ZrTiSn2Se2 (P4mm), at 3 GPa by N12 -> V/N 20 Å^3/atom
tetragonal PtNi6Cu (P4/mmm, No. 123) by MACE-MPA-0 (machine-learned potential) -> V/N 12 Å^3/atom